Computed values

O7 Ta1 V1 Zr1 (P21/m)
functional: r2SCAN+rVV10
theoretical density: 5.02 g cm⁻³
cohesive energy: 6.99 eV/atom

O2 Sr1 (R-3)
functional: r2SCAN
theoretical density: 3.16 g cm⁻³
E_compound − E_competing phases: 198 meV/atom
cohesive energy: 4.39 eV/atom
experiment: O2 Sr1 (tetragonal, I4/mmm): density 4.71 g/cm³ (X-ray density)

In2 Sb1 Se5 (Cmmm)
functional: r2SCAN+rVV10
theoretical density: 6.25 g cm⁻³
E_compound − E_competing phases: 119 meV/atom
cohesive energy: 3.10 eV/atom
D(E_F): 0.27 per eV per atom

Cl2 F4 K2 Re1 (R-3)
functional: r2SCAN
theoretical density: 3.83 g cm⁻³
E_compound − E_competing phases: 39 meV/atom
cohesive energy: 4.04 eV/atom